PBEsol+D3(BJ) predicts that Cs5HF4(110) in I4/m, no. 87 (20.1-Å-thick slab) has an ionization energy of 2.8 eV.

PBEsol gives the (110) surface of DyVO4 in I41/amd (7.6 Å film) an ionization energy of 5.8 eV.